compound  symmetry  case  functional  computed E_g [eV]
Hg4Ni  Im-3m  P = 6 GPa  DFT (PBEsol)  0.00